DFT results

formula & case & functional & remark & result \\
\hline
Si(OH)3-H + H2O2 + F⁻ reaction in water oxidizing the Si-H bond & 3 further explicit waters, etchant at 1 mol/L, its parts already together, multistep oxidation & ωB97M-V/SMD//B3LYP-D4 & this method missed its lab check; probably too high, as this functional overestimates saddles with a long O-O bond & gas-phase electronic contribution to the activation free energy at 25 °C -11.0 kJ mol⁻¹; ΔΔG‡_solv (continuum model, 25 °C) 64.1 kJ mol⁻¹; ΔZPE term of the free-energy barrier ΔG‡ at 25 °C -0.1 kJ mol⁻¹; thermal enthalpy contribution to the Gibbs free energy of activation at 25 °C -1.2 kJ mol⁻¹; entropic component of the activation free energy (−TΔS, 25 °C) 51.3 kJ mol⁻¹ \\
a-In–Ga–Zn–O with cation ratio In:Ga:Zn = 2:1:3 & Zn atom (bonded to 4 O at 1.90 to 2.00 Å), defect-free, quenched sample 6 & HSE06 on r²SCAN geometries & such values missed their lab check; a learned potential made the glass & electric quadrupole interaction constant C_Q(⁶⁷Zn) -20.1 MHz \\
Cl-passivated Ge(111) slab, one Cl per top Ge atom, with 6.4 Cl per square nanometre adsorbed on it & reaction Cl(g) → Cl(surface), 1.25 nm² cell & r²SCAN+rVV10 & this method missed its lab check on metals; a rebuilt layer, which a real surface needn't reach & avg. reaction energy, zero to current coverage -2.40 eV \\
the aqueous oxidation of the Ga-Sb bond of Ga(OH)2(H2O)-SbH2 (a cluster model of GaSb) by Br2 & 3 further explicit waters, etchant at 1 mol/L, an alternative to the lowest path found, one-step oxidation & LC-ωPBE-D3(BJ)/SMD//B3LYP-D4 & this method missed its lab check; the metal has fewer neighbors than in many solids, so may react far more easily than its film; the metal may hold too few waters; ωB97M-V's barriers on metals are below measured ones & ΔG‡ at 25 °C (maximum rise in G from the reactants or any prior minimum) 39.0 kJ mol⁻¹ \\